SiC (P63/mmc), (11-20) surface, 4.3 Å film by DFT (PBE) (remark: doubtful: it includes the strain energy of another functional's geometry) → surface energy 2.98 J/m² [experiment: SiC (phase not stated): mean surface energy = 2.8 J/m² (ceramic)]
carobbiite (potassium fluoride), (0 0 1) face, 8.1 Å film by DFT (PBE) → ionization potential 5.99 eV [experiment: KF (Fm-3m): ionisation energy = 10.44 eV (photoelectric threshold)]